Simulation summary

AlRu in Pm-3m, No. 221, [1-11] step on the (110) surface, unreconstructed, one layer high, from the vicinal (4 3 -1) surface with terraces 8.5 Å wide, mean over the Al atoms with 10 neighbours within 3.09 Å by GGA-PBEsol => outward displacement from the bulk position normal to the vicinal surface -0.02 Å, average bond length change relative to bulk -0.3 %